Relaxed structures from a DFT study of P on C's site at the Si core of the Frank partial of vacancy type in SiC (P63mc)

They can include metastable forms and reference structures, such as a clean host or a free molecule. Learned potentials proposed many of the starting structures, and made any amorphous part.

The defect in the perfect supercell (C383PSi384, net moment 1 μB), relaxed in r2SCAN:
768
Lattice="15.992 -20.1532 0 15.992 20.1532 0 0 0 12.3107" pbc="T T T"
C 17.768 -15.731 0.002
Si 15.989 -15.106 0
C 10.66 -13.225 0
C 15.991 -13.221 0
C 21.325 -13.221 -0.001
Si 14.213 -12.59 0
Si 19.548 -12.591 0
C 8.885 -10.702 -0.001
C 14.215 -10.698 -0.001
C 19.547 -10.698 -0.001
Si 10.661 -10.076 -0.001
Si 15.992 -10.074 -0.001
Si 21.324 -10.075 -0.001
C 10.662 -8.188 0
C 15.992 -8.187 0
C 21.323 -8.188 0
Si 7.111 -7.562 0
Si 12.439 -7.557 0
Si 17.769 -7.556 0
Si 23.099 -7.558 0
C 7.112 -5.667 0.001
C 12.44 -5.663 0.001
C 17.769 -5.662 0.001
C 23.098 -5.663 0.001
Si 5.338 -5.047 0
Si 10.664 -5.04 0.001
Si 15.992 -5.038 0.001
Si 21.321 -5.039 0.001
Si 26.65 -5.041 0.001
C 5.34 -3.156 0
C 10.666 -3.151 0
C 15.993 -3.151 0
C 21.321 -3.151 0
C 26.651 -3.151 -0.001
Si 8.891 -2.52 0
Si 14.217 -2.52 0
Si 19.545 -2.519 0
Si 24.872 -2.52 0
C 14.218 -0.625 -0.001
C 19.545 -0.625 -0.001
Si 10.67 -0.001 -0.001
Si 15.994 -0.002 -0.001
Si 21.32 -0.001 -0.001
C 10.667 1.888 0
C 15.993 1.887 0
C 21.321 1.887 0
Si 12.443 2.518 0
Si 17.769 2.517 0
Si 23.096 2.519 0
C 7.112 4.418 0.001
C 12.44 4.412 0.001
C 17.769 4.411 0.001
C 23.098 4.413 0.001
C 28.428 4.418 0.001
Si 10.664 5.037 0.001
Si 15.992 5.034 0.001
Si 21.321 5.036 0.001
Si 26.649 5.04 0.001
C 10.662 6.925 0
C 15.992 6.923 0
C 21.323 6.924 0
Si 8.886 7.558 0
Si 14.215 7.552 0
Si 19.546 7.553 0
Si 24.875 7.557 0
C 14.215 9.446 -0.001
C 8.885 9.452 -0.001
Si 10.661 10.073 -0.001
C 10.66 11.962 0
Si 12.436 12.589 0
C 12.436 14.486 0.001
C 17.769 14.473 -0.001
Si 15.091 -17.619 1.539
C 15.1 -15.731 1.541
Si 13.321 -15.108 1.541
Si 18.66 -15.106 1.541
C 13.325 -13.222 1.539
C 18.658 -13.221 1.54
Si 11.547 -12.593 1.539
Si 16.881 -12.591 1.539
C 11.55 -10.699 1.538
C 16.881 -10.698 1.538
C 22.212 -10.699 1.538
Si 7.997 -10.079 1.538
Si 13.327 -10.075 1.538
Si 18.658 -10.074 1.538
C 7.998 -8.191 1.539
C 13.327 -8.187 1.539
C 18.657 -8.187 1.539
C 23.988 -8.189 1.539
Si 9.775 -7.559 1.539
Si 15.104 -7.556 1.539
Si 20.434 -7.557 1.539
Si 25.764 -7.56 1.539
C 9.775 -5.664 1.54
C 15.104 -5.662 1.54
C 20.433 -5.663 1.54
C 25.763 -5.664 1.54
Si 8 -5.043 1.54
Si 13.328 -5.039 1.54
Si 18.657 -5.039 1.54
Si 23.986 -5.04 1.54
C 2.696 -3.202 1.54
C 8.002 -3.153 1.54
C 13.329 -3.151 1.539
C 18.657 -3.151 1.539
C 23.986 -3.151 1.539
C 29.317 -3.151 1.539
Si 6.23 -2.523 1.539
Si 11.554 -2.52 1.539
Si 16.881 -2.52 1.539
Si 22.208 -2.52 1.539
Si 27.535 -2.52 1.538
P 0.892 -0.62 1.534
C 6.237 -0.625 1.537
C 11.555 -0.625 1.538
C 16.881 -0.626 1.538
C 22.208 -0.625 1.538
C 27.535 -0.624 1.537
Si 8.014 0 1.538
Si 13.331 -0.002 1.538
Si 18.657 -0.001 1.538
Si 23.983 0 1.538
Si 29.303 0.006 1.537
Si 2.92 0.092 1.538
C 2.698 1.936 1.539
C 8.004 1.89 1.539
C 13.33 1.887 1.539
C 18.657 1.887 1.539
C 23.985 1.888 1.538
C 29.314 1.891 1.538
Si 9.781 2.52 1.539
Si 15.105 2.517 1.539
Si 20.433 2.518 1.539
Si 25.76 2.519 1.538
Si 4.479 2.552 1.539
C 4.453 4.433 1.541
C 9.776 4.414 1.54
C 15.104 4.411 1.54
C 20.433 4.412 1.54
C 25.763 4.414 1.54
Si 8.001 5.041 1.54
Si 13.328 5.035 1.54
Si 18.657 5.034 1.54
Si 23.985 5.037 1.54
C 7.997 6.928 1.539
C 13.327 6.923 1.539
C 18.657 6.923 1.539
C 23.987 6.925 1.539
Si 6.221 7.561 1.539
Si 11.55 7.554 1.539
Si 16.881 7.552 1.539
Si 22.211 7.555 1.539
C 11.549 9.448 1.538
C 16.881 9.446 1.538
C 22.212 9.449 1.538
Si 7.997 10.076 1.538
Si 13.325 10.068 1.538
Si 18.659 10.067 1.538
C 13.324 11.957 1.538
C 18.66 11.955 1.539
Si 15.1 12.578 1.539
Si 20.442 12.578 1.539
C 15.099 14.473 1.54
C 20.45 14.469 1.54
Si 13.323 15.105 1.54
Si 18.678 15.065 1.54
Si 16.881 17.374 1.538
C 15.976 -18.217 3.102
Si 17.773 -17.619 3.086
C 17.768 -15.731 3.081
Si 15.989 -15.106 3.081
C 10.66 -13.225 3.078
C 15.991 -13.221 3.079
C 21.325 -13.221 3.08
Si 14.213 -12.59 3.078
Si 19.548 -12.59 3.079
C 8.885 -10.702 3.077
C 14.215 -10.698 3.077
C 19.547 -10.698 3.077
Si 10.661 -10.076 3.077
Si 15.992 -10.073 3.077
Si 21.324 -10.075 3.077
C 10.662 -8.188 3.078
C 15.992 -8.187 3.078
C 21.323 -8.188 3.078
Si 7.111 -7.562 3.079
Si 12.439 -7.556 3.078
Si 17.769 -7.556 3.078
Si 23.099 -7.558 3.078
C 7.112 -5.667 3.08
C 12.44 -5.663 3.079
C 17.769 -5.662 3.079
C 23.098 -5.663 3.078
Si 5.338 -5.048 3.08
Si 10.664 -5.04 3.079
Si 15.992 -5.038 3.078
Si 21.321 -5.039 3.078
Si 26.65 -5.042 3.079
C 5.339 -3.156 3.078
C 10.666 -3.151 3.078
C 15.993 -3.151 3.078
C 21.321 -3.151 3.078
C 26.65 -3.151 3.078
Si 3.568 -2.531 3.081
Si 8.891 -2.521 3.079
Si 14.217 -2.52 3.078
Si 19.545 -2.519 3.077
Si 24.871 -2.52 3.077
C 3.606 -0.627 3.102
C 8.894 -0.625 3.078
C 14.218 -0.625 3.077
C 19.545 -0.625 3.077
C 24.87 -0.625 3.076
C 30.16 -0.627 3.102
Si 5.378 0.004 3.093
Si 10.67 -0.001 3.078
Si 15.994 -0.002 3.077
Si 21.32 -0.001 3.076
Si 26.642 0.001 3.077
C 5.345 1.894 3.081
C 10.667 1.888 3.078
C 15.993 1.887 3.078
C 21.321 1.887 3.077
C 26.648 1.888 3.077
Si 7.122 2.525 3.081
Si 12.443 2.518 3.078
Si 17.769 2.517 3.078
Si 23.096 2.519 3.077
Si 28.421 2.525 3.081
C 7.112 4.418 3.08
C 12.44 4.412 3.079
C 17.769 4.411 3.079
C 23.098 4.413 3.079
C 28.427 4.418 3.08
Si 5.338 5.048 3.083
Si 10.664 5.037 3.079
Si 15.992 5.034 3.078
Si 21.321 5.036 3.078
Si 26.649 5.04 3.079
C 10.662 6.925 3.078
C 15.992 6.923 3.078
C 21.323 6.924 3.078
Si 8.886 7.558 3.079
Si 14.215 7.552 3.078
Si 19.546 7.553 3.078
Si 24.875 7.557 3.078
C 14.215 9.447 3.077
C 19.547 9.447 3.078
C 8.884 9.452 3.077
Si 10.661 10.073 3.077
Si 15.992 10.066 3.078
Si 21.324 10.069 3.078
C 10.66 11.962 3.078
C 15.991 11.955 3.079
C 21.326 11.957 3.08
Si 12.436 12.589 3.078
Si 17.77 12.578 3.08
C 12.436 14.486 3.079
C 17.769 14.473 3.082
Si 15.98 15.065 3.096
C 15.975 16.951 3.103
Si 14.204 17.622 3.085
Si 31.858 0.093 3.288
Si 15.084 -17.6 4.641
C 15.095 -15.719 4.627
Si 13.318 -15.104 4.621
Si 18.659 -15.108 4.62
C 13.323 -13.219 4.617
C 18.658 -13.222 4.617
Si 11.546 -12.591 4.617
Si 16.881 -12.59 4.617
C 11.549 -10.698 4.616
C 16.881 -10.697 4.616
C 22.212 -10.699 4.617
Si 7.997 -10.079 4.617
Si 13.327 -10.074 4.616
Si 18.658 -10.074 4.616
C 7.998 -8.19 4.617
C 13.327 -8.187 4.617
C 18.657 -8.187 4.617
C 23.987 -8.189 4.617
Si 9.775 -7.558 4.617
Si 15.104 -7.556 4.617
Si 20.434 -7.557 4.617
Si 25.763 -7.56 4.617
C 9.775 -5.664 4.618
C 15.104 -5.662 4.617
C 20.433 -5.663 4.617
C 25.762 -5.665 4.617
Si 8 -5.042 4.619
Si 13.328 -5.039 4.617
Si 18.657 -5.039 4.617
Si 23.985 -5.04 4.617
C 2.665 -3.151 4.616
C 8.002 -3.153 4.618
C 13.329 -3.151 4.617
C 18.657 -3.15 4.616
C 23.985 -3.151 4.616
C 29.312 -3.157 4.621
Si 6.229 -2.523 4.619
Si 11.554 -2.52 4.617
Si 16.881 -2.519 4.617
Si 22.208 -2.52 4.616
Si 27.532 -2.522 4.619
C 6.243 -0.626 4.626
C 11.555 -0.625 4.616
C 16.881 -0.626 4.616
C 22.207 -0.625 4.615
C 27.519 -0.626 4.623
Si 2.675 0.006 4.623
Si 8.015 0 4.621
Si 13.331 -0.001 4.616
Si 18.657 -0.002 4.615
Si 23.982 -0.001 4.616
Si 29.28 0.005 4.64
C 2.667 1.891 4.618
C 8.005 1.888 4.619
C 13.33 1.887 4.617
C 18.657 1.887 4.616
C 23.984 1.888 4.616
C 29.308 1.895 4.622
Si 4.451 2.524 4.619
Si 9.781 2.519 4.618
Si 15.106 2.517 4.617
Si 20.432 2.518 4.616
Si 25.759 2.521 4.617
C 4.443 4.417 4.618
C 9.775 4.413 4.619
C 15.104 4.412 4.617
C 20.433 4.412 4.617
C 25.762 4.415 4.618
Si 8 5.04 4.619
Si 13.328 5.035 4.618
Si 18.657 5.034 4.617
Si 23.985 5.038 4.617
C 7.997 6.928 4.618
C 13.327 6.923 4.617
C 18.657 6.923 4.617
C 23.987 6.926 4.617
Si 6.221 7.561 4.619
Si 11.55 7.554 4.617
Si 16.881 7.552 4.617
Si 22.21 7.555 4.617
C 11.549 9.449 4.616
C 16.882 9.446 4.616
C 22.212 9.449 4.617
Si 7.997 10.076 4.616
Si 13.325 10.068 4.616
Si 18.659 10.068 4.617
C 13.323 11.956 4.617
C 18.659 11.957 4.618
Si 15.099 12.577 4.622
Si 20.436 12.589 4.617
C 15.094 14.468 4.63
C 20.435 14.487 4.617
Si 13.319 15.104 4.621
Si 18.658 15.105 4.619
Si 16.878 17.621 4.625
C 0.889 -0.627 4.661
C 15.987 -18.258 6.16
Si 17.766 -17.627 6.161
C 17.766 -15.734 6.157
Si 15.99 -15.102 6.162
C 10.659 -13.224 6.156
C 15.992 -13.218 6.157
C 21.323 -13.225 6.156
Si 14.214 -12.589 6.156
Si 19.548 -12.592 6.156
C 8.885 -10.701 6.155
C 14.216 -10.697 6.155
C 19.547 -10.699 6.155
Si 10.661 -10.075 6.155
Si 15.992 -10.073 6.155
Si 21.323 -10.075 6.155
C 10.662 -8.188 6.156
C 15.992 -8.186 6.155
C 21.322 -8.188 6.155
Si 7.109 -7.559 6.156
Si 12.439 -7.556 6.156
Si 17.769 -7.555 6.156
Si 23.098 -7.558 6.155
C 7.108 -5.664 6.157
C 12.44 -5.663 6.156
C 17.769 -5.662 6.156
C 23.098 -5.664 6.156
Si 5.332 -5.042 6.157
Si 10.664 -5.04 6.157
Si 15.993 -5.039 6.156
Si 21.321 -5.039 6.156
Si 26.648 -5.043 6.157
C 5.333 -3.151 6.155
C 10.665 -3.151 6.156
C 15.993 -3.151 6.156
C 21.321 -3.151 6.155
C 26.647 -3.153 6.156
Si 3.558 -2.52 6.157
Si 8.891 -2.52 6.157
Si 14.218 -2.519 6.155
Si 19.544 -2.519 6.155
Si 24.87 -2.52 6.156
C 3.56 -0.625 6.154
C 8.896 -0.626 6.158
C 14.219 -0.625 6.155
C 19.544 -0.625 6.154
C 24.865 -0.626 6.156
C 30.199 -0.625 6.159
Si 5.34 0.001 6.157
Si 10.671 -0.001 6.156
Si 15.994 -0.002 6.155
Si 21.319 -0.001 6.154
Si 26.635 0.001 6.16
Si 31.974 0.005 6.184
C 5.335 1.888 6.156
C 10.667 1.887 6.157
C 15.993 1.886 6.155
C 21.32 1.887 6.154
C 26.644 1.89 6.156
Si 7.113 2.52 6.156
Si 12.443 2.518 6.156
Si 17.769 2.517 6.155
Si 23.095 2.519 6.155
Si 28.416 2.527 6.159
C 7.109 4.414 6.157
C 12.44 4.412 6.157
C 17.769 4.411 6.156
C 23.097 4.413 6.156
C 28.424 4.42 6.159
Si 5.333 5.04 6.158
Si 10.664 5.037 6.157
Si 15.992 5.034 6.156
Si 21.321 5.036 6.156
Si 26.647 5.041 6.157
C 10.662 6.925 6.156
C 15.992 6.923 6.156
C 21.322 6.924 6.156
Si 8.886 7.557 6.156
Si 14.216 7.553 6.156
Si 19.546 7.553 6.156
Si 24.874 7.558 6.156
C 14.215 9.447 6.155
C 19.547 9.448 6.155
C 8.885 9.451 6.155
Si 10.661 10.073 6.155
Si 15.993 10.067 6.156
Si 21.323 10.073 6.155
C 10.659 11.962 6.155
C 15.993 11.955 6.157
C 21.324 11.962 6.156
Si 12.435 12.589 6.156
Si 17.769 12.588 6.156
C 12.433 14.485 6.158
C 17.767 14.486 6.157
Si 15.988 15.103 6.16
C 15.986 16.995 6.158
Si 14.208 17.63 6.158
Si 15.097 -17.623 7.695
C 15.098 -15.731 7.696
Si 13.321 -15.107 7.696
Si 18.658 -15.111 7.696
C 13.325 -13.221 7.695
C 18.658 -13.224 7.695
Si 11.547 -12.592 7.694
Si 16.882 -12.588 7.695
C 11.55 -10.699 7.694
C 16.882 -10.696 7.694
C 22.212 -10.701 7.694
Si 7.997 -10.078 7.694
Si 13.327 -10.074 7.694
Si 18.659 -10.073 7.694
C 7.997 -8.189 7.694
C 13.327 -8.187 7.694
C 18.658 -8.186 7.694
C 23.986 -8.189 7.694
Si 9.774 -7.558 7.695
Si 15.104 -7.556 7.695
Si 20.434 -7.556 7.694
Si 25.762 -7.56 7.694
C 9.774 -5.663 7.695
C 15.104 -5.662 7.695
C 20.433 -5.662 7.695
C 25.761 -5.666 7.695
Si 7.998 -5.041 7.695
Si 13.328 -5.039 7.695
Si 18.657 -5.038 7.695
Si 23.984 -5.04 7.695
C 2.665 -3.152 7.695
C 7.999 -3.151 7.695
C 13.33 -3.151 7.695
C 18.657 -3.15 7.694
C 23.983 -3.152 7.694
C 29.312 -3.155 7.694
Si 6.224 -2.52 7.694
Si 11.555 -2.52 7.695
Si 16.881 -2.52 7.694
Si 22.207 -2.52 7.694
Si 27.534 -2.521 7.694
C 0.892 -0.627 7.691
C 6.227 -0.626 7.693
C 11.558 -0.626 7.694
C 16.881 -0.626 7.693
C 22.204 -0.626 7.693
C 27.532 -0.625 7.692
Si 2.672 0.002 7.693
Si 8.005 -0.001 7.693
Si 13.332 -0.002 7.694
Si 18.657 -0.002 7.693
Si 23.977 0 7.693
Si 29.305 0.002 7.692
C 2.666 1.889 7.694
C 8.001 1.887 7.695
C 13.331 1.887 7.694
C 18.657 1.886 7.694
C 23.981 1.888 7.693
C 29.311 1.893 7.694
Si 4.446 2.519 7.695
Si 9.778 2.518 7.695
Si 15.106 2.517 7.694
Si 20.433 2.517 7.694
Si 25.755 2.521 7.694
C 4.442 4.414 7.696
C 9.774 4.413 7.695
C 15.104 4.412 7.695
C 20.433 4.412 7.695
C 25.76 4.415 7.695
Si 7.998 5.038 7.695
Si 13.328 5.035 7.695
Si 18.657 5.034 7.695
Si 23.984 5.038 7.695
C 7.997 6.926 7.695
C 13.327 6.923 7.695
C 18.657 6.923 7.694
C 23.986 6.926 7.694
Si 6.22 7.559 7.695
Si 11.551 7.555 7.694
Si 16.881 7.552 7.694
Si 22.21 7.556 7.694
C 11.55 9.449 7.693
C 16.882 9.446 7.693
C 22.212 9.45 7.693
Si 7.996 10.076 7.694
Si 13.326 10.07 7.693
Si 18.659 10.071 7.694
C 13.325 11.959 7.694
C 18.658 11.961 7.694
Si 15.102 12.586 7.694
Si 20.435 12.592 7.694
C 15.099 14.482 7.695
C 20.434 14.489 7.695
Si 13.321 15.107 7.695
Si 18.657 15.11 7.695
Si 16.879 17.628 7.694
C 15.988 -18.259 9.227
Si 17.766 -17.628 9.229
C 17.766 -15.735 9.236
Si 15.99 -15.102 9.231
C 10.659 -13.224 9.233
C 15.992 -13.218 9.232
C 21.324 -13.225 9.233
Si 14.214 -12.589 9.233
Si 19.547 -12.592 9.233
C 8.885 -10.701 9.232
C 14.216 -10.697 9.232
C 19.547 -10.699 9.232
Si 10.661 -10.076 9.232
Si 15.993 -10.073 9.233
Si 21.323 -10.075 9.232
C 10.662 -8.188 9.233
C 15.992 -8.186 9.233
C 21.322 -8.188 9.233
Si 7.109 -7.559 9.233
Si 12.439 -7.556 9.233
Si 17.769 -7.556 9.233
Si 23.098 -7.558 9.233
C 7.108 -5.664 9.234
C 12.44 -5.662 9.234
C 17.769 -5.662 9.234
C 23.098 -5.663 9.234
Si 5.333 -5.042 9.234
Si 10.664 -5.04 9.234
Si 15.993 -5.039 9.234
Si 21.321 -5.039 9.234
Si 26.648 -5.043 9.233
C 5.333 -3.151 9.234
C 10.665 -3.151 9.233
C 15.993 -3.151 9.233
C 21.321 -3.151 9.233
C 26.647 -3.153 9.231
Si 3.558 -2.52 9.232
Si 8.891 -2.52 9.232
Si 14.218 -2.519 9.233
Si 19.544 -2.519 9.233
Si 24.87 -2.52 9.232
C 3.56 -0.625 9.23
C 8.896 -0.626 9.229
C 14.219 -0.625 9.232
C 19.544 -0.625 9.232
C 24.865 -0.626 9.229
C 30.199 -0.626 9.225
Si 5.34 0.001 9.229
Si 10.671 -0.001 9.231
Si 15.994 -0.002 9.233
Si 21.319 -0.001 9.232
Si 26.635 0.001 9.226
Si 31.975 0.006 9.2
C 5.335 1.888 9.233
C 10.667 1.887 9.232
C 15.994 1.886 9.233
C 21.32 1.887 9.233
C 26.644 1.889 9.23
Si 7.113 2.521 9.233
Si 12.443 2.518 9.233
Si 17.769 2.517 9.233
Si 23.095 2.519 9.233
Si 28.416 2.527 9.229
C 7.109 4.414 9.235
C 12.44 4.412 9.234
C 17.769 4.411 9.234
C 23.097 4.413 9.234
C 28.424 4.42 9.233
Si 5.333 5.04 9.234
Si 10.664 5.037 9.234
Si 15.992 5.034 9.234
Si 21.321 5.036 9.234
Si 26.647 5.041 9.233
C 10.662 6.925 9.233
C 15.992 6.922 9.233
C 21.322 6.924 9.233
Si 8.886 7.557 9.233
Si 14.216 7.553 9.233
Si 19.546 7.553 9.233
Si 24.874 7.558 9.233
C 14.216 9.447 9.232
C 19.547 9.448 9.232
C 8.884 9.451 9.232
Si 10.661 10.073 9.232
Si 15.993 10.067 9.231
Si 21.323 10.073 9.232
C 10.659 11.962 9.233
C 15.993 11.955 9.231
C 21.324 11.962 9.233
Si 12.435 12.589 9.232
Si 17.769 12.588 9.233
C 12.432 14.484 9.233
C 17.767 14.486 9.235
Si 15.988 15.104 9.23
C 15.986 16.995 9.23
Si 14.208 17.63 9.229
Si 15.084 -17.6 10.747
C 0.89 -0.628 10.722
Si 29.28 0.005 10.745
C 15.095 -15.718 10.766
Si 13.318 -15.104 10.771
Si 18.659 -15.108 10.772
C 13.323 -13.219 10.772
C 18.658 -13.222 10.772
Si 11.546 -12.591 10.772
Si 16.881 -12.59 10.772
C 11.549 -10.698 10.771
C 16.881 -10.697 10.771
C 22.212 -10.699 10.771
Si 7.997 -10.079 10.771
Si 13.327 -10.074 10.771
Si 18.658 -10.074 10.771
C 7.998 -8.19 10.771
C 13.327 -8.187 10.772
C 18.657 -8.187 10.772
C 23.987 -8.189 10.772
Si 9.775 -7.558 10.772
Si 15.104 -7.556 10.772
Si 20.434 -7.557 10.772
Si 25.763 -7.56 10.772
C 9.775 -5.664 10.773
C 15.104 -5.662 10.773
C 20.433 -5.663 10.773
C 25.762 -5.665 10.773
Si 8 -5.042 10.772
Si 13.328 -5.039 10.773
Si 18.657 -5.039 10.773
Si 23.985 -5.04 10.773
C 2.664 -3.15 10.774
C 8.002 -3.153 10.772
C 13.329 -3.151 10.772
C 18.657 -3.15 10.772
C 23.985 -3.151 10.772
C 29.312 -3.157 10.767
Si 6.229 -2.523 10.769
Si 11.554 -2.52 10.772
Si 16.881 -2.519 10.772
Si 22.208 -2.52 10.772
Si 27.532 -2.522 10.768
C 6.243 -0.627 10.759
C 11.556 -0.626 10.771
C 16.881 -0.626 10.771
C 22.207 -0.625 10.771
C 27.519 -0.626 10.761
Si 2.675 0.006 10.761
Si 8.015 0 10.765
Si 13.331 -0.002 10.771
Si 18.657 -0.002 10.771
Si 23.982 -0.001 10.771
C 2.667 1.89 10.771
C 8.005 1.888 10.77
C 13.33 1.887 10.772
C 18.657 1.887 10.772
C 23.984 1.888 10.771
C 29.308 1.895 10.765
Si 4.451 2.523 10.771
Si 9.781 2.519 10.771
Si 15.106 2.517 10.772
Si 20.432 2.518 10.772
Si 25.759 2.521 10.771
C 4.443 4.417 10.775
C 9.775 4.413 10.773
C 15.104 4.412 10.773
C 20.433 4.412 10.773
C 25.762 4.415 10.773
Si 8 5.04 10.772
Si 13.328 5.035 10.772
Si 18.657 5.034 10.773
Si 23.985 5.038 10.773
C 7.997 6.927 10.772
C 13.327 6.923 10.772
C 18.657 6.923 10.772
C 23.987 6.926 10.772
Si 6.221 7.561 10.771
Si 11.55 7.554 10.772
Si 16.881 7.552 10.772
Si 22.21 7.555 10.771
C 11.549 9.448 10.771
C 16.882 9.446 10.771
C 22.212 9.449 10.77
Si 7.997 10.076 10.771
Si 13.325 10.068 10.771
Si 18.659 10.068 10.77
C 13.323 11.956 10.771
C 18.659 11.957 10.77
Si 15.099 12.577 10.766
Si 20.436 12.589 10.772
C 15.093 14.468 10.761
C 20.434 14.487 10.774
Si 13.319 15.104 10.769
Si 18.657 15.105 10.773
Si 16.877 17.621 10.762
Si 31.856 0.093 12.094
C 15.976 -18.216 12.286
Si 17.774 -17.618 12.304
Si 3.568 -2.531 12.308
C 3.606 -0.627 12.283
C 8.894 -0.625 12.308
C 24.871 -0.625 12.309
C 30.159 -0.628 12.282
Si 5.378 0.004 12.293
Si 26.643 0.001 12.308
C 5.345 1.894 12.308
C 26.649 1.889 12.309
Si 7.122 2.525 12.308
Si 28.42 2.525 12.307
Si 5.338 5.048 12.309
C 19.547 9.447 12.309
Si 15.992 10.066 12.309
Si 21.324 10.07 12.309
C 15.991 11.955 12.309
C 21.326 11.958 12.308
Si 17.77 12.578 12.309
Si 15.98 15.065 12.294
C 15.975 16.95 12.285
Si 14.203 17.621 12.303
